## MgSe4SnZn in No. 40
PBEsol results
computed band gap: 1.13 eV

## AlBN2 in No. 156, -4.5% biaxial strain in the (0001) plane
PET-MAD-S 1.6 (machine-learned potential) results
energy relative to the unstrained cell: 72.64 meV/atom
mean in-plane stress, positive in tension: -34.69 GPa